Calculations on CaNiAsH$_{2}$ (space group P-6m2) with linear response in PBEsol yield an electron-phonon coupling parameter λ$_{el}$-ph of 0.37.